Calculated properties

| Formula | Space group | Functional | Remark | DOS within ~0.2 eV of E_F [states/eV per atom] |
|---|---|---|---|---|
| WMoO6 | P4/mmm | PBE | doubtful | 0.078 |